monoclinic NbSSe [Pm] by r2SCAN meta-GGA (remark: doubtful) => density of states within about 0.4 eV of the Fermi level 0.585 states/eV per atom
rhombohedral Hf2Ti2NbN5 [R3m], neutral Ti vacancy (V(Ti)) (site 2 of 2), 40 atoms/cell by DFT (PBEsol) => density of states within about 0.4 eV of the Fermi level 0.344 states/eV per atom
orthorhombic VPtNi [Imm2], Ni-site Li (Li(Ni)), 20% Li substitution by DFT (PBE) => density of states within about 0.4 eV of the Fermi level 0.821 states/eV per atom
orthorhombic WRuO4 [Cmmm] by DFT (PBEsol) => density of states within about 0.4 eV of the Fermi level 0.465 states/eV per atom, shear modulus (Hill average) 113.2 GPa, Young's modulus (Hill average) 299.2 GPa, Poisson's ratio (Hill average) 0.322
YCBr, C-site N (N(C)) in a sheet, 25% N substitution by DFT-LDA => density of states within about 0.4 eV of the Fermi level 0.183 states/eV per atom
hexagonal Zr2RuC [P63/mmc] by DFT-LDA => density of states within about 0.4 eV of the Fermi level 0.639 states/eV per atom
C14 Laves phase MgZn2, Mg-site In (In(Mg)), sublattice concentration 1/12 by DFT (PBE) => density of states within about 0.4 eV of the Fermi level 0.252 states/eV per atom
NiSi [Pmmn], Zn substituting for Ni, under +0.75% of biaxial strain in the (001) plane, 25% Zn by DFT (PBE) => density of states within about 0.4 eV of the Fermi level 0.379 states/eV per atom
trigonal Pt3Ni4Ge3Si [P3m1], Ge-site Sb (Sb(Ge)) (next to 3 Ni and 3 Pt), 11.1% Sb substitution by r2SCAN meta-GGA => density of states within about 0.4 eV of the Fermi level 0.348 states/eV per atom
rhombohedral BAlSb2 [R3m] by r2SCAN meta-GGA => density of states within about 0.4 eV of the Fermi level 0.044 states/eV per atom
orthorhombic ReSnS2Te2 [Imm2] by rSCAN => density of states within about 0.4 eV of the Fermi level 0.369 states/eV per atom
tetragonal LiLaGa6 [P4/mmm] by revPBE+D3(BJ) => density of states within about 0.4 eV of the Fermi level 0.400 states/eV per atom
rhombohedral HfZr2Ti2N5 [R3m], N-site S (S(N)) (next to 3 Hf and 3 Ti), 20% S substitution by DFT (PBEsol) => density of states within about 0.4 eV of the Fermi level 0.443 states/eV per atom
rhombohedral Sn2GeSi [R3m], neutral Si antisite on the Sn site (Si(Sn)) (next to 1 Si and 3 Sn), 28 atoms/cell by DFT (PBE) => density of states within about 0.4 eV of the Fermi level 0.199 states/eV per atom
hexagonal CSi5 [P-6m2], Si-site Sb (Sb(Si)) (site 5 of 5), sublattice concentration 1/30 by SCAN => density of states within about 0.4 eV of the Fermi level 0.146 states/eV per atom
cubic CoNiAl2 [Fm-3m] by r2SCAN meta-GGA => density of states within about 0.4 eV of the Fermi level 0.239 states/eV per atom, spin polarisation near the Fermi level 27.16 %, largest spin moment on one atom 1.095 μB